At the PBEsol level, the (100) surface of gersdorffite-Pca21 (nickel sulfarsenide) (11.2 Å slab) shows a density of states within about 0.2 eV of the Fermi level of 0.461 states/eV per atom.
At the r2SCAN+rVV10 level, Cu₂HgIn₂S₅ (copper mercury indium sulfide) [No. 8] shows an energy of formation of -0.60 eV per atom.
According to r2SCAN+D3(BJ), a Ga-on-Zn substitution (6-fold site) in Zn₂VO₄ (zinc vanadium oxide) [No. 74] (substitution level 1/8) has a calculated widest gap near the Fermi level of 0.334 eV and a calculated gap between filled and empty levels of 0.000 eV.
According to HSE06, the (100) surface of Ni₃Ge (nickel germanide) [No. 59] (8.1 Å slab) has a work function of 4.94 eV.
At the PBEsol level, a (001)-oriented slab of VFe₂Pt₂ intermetallic (~8 Å slab cut parallel to {110} of the tetragonal parent structure, with Pd occupying the outermost Pt sites) (remark: doubtful) shows a net moment of 0.80 μB per atom.
At the PET-MAD-S 1.6 (machine-learned potential) level, a neutral Ge-site vacancy (site 7 of 8) in Sn₅Ge₈C [No. 8] (pure-element reservoirs, 42-atom supercell) shows a defect formation energy of 1.89 eV.
According to HSE06, Sc6PtTe2 [P31m] has a density of states within about 0.4 eV of the Fermi level of 0.775 states/eV per atom.
According to HSE06+D3(BJ), a two-dimensional crystal of Zr₃TaSe₈ (zirconium tantalum selenide) [No. 12] (2-layer-thick film) has a work function of 5.09 eV.
At the PBEsol level, a Ru-on-Fe substitution in MnFe₂Ni₂ intermetallic [No. 166] (substitution level 1/14) (remark: doubtful) shows a net spin moment of the cell of 49 μB.
At the r2SCAN level, the (100) surface of Hf₂Al intermetallic [No. 140] (6.8 Å slab) shows a work function of 3.39 eV.
At the GAM level, a Mo-on-Cu substitution in CuBS₂ [No. 122] (substitution level 1/10) (remark: doubtful: it includes the strain energy of another functional's geometry) shows a substitution energy of 3.97 eV.
According to PBEsol, Ni₇Al₃ intermetallic [No. 12] has an energy of formation of -0.49 eV per atom.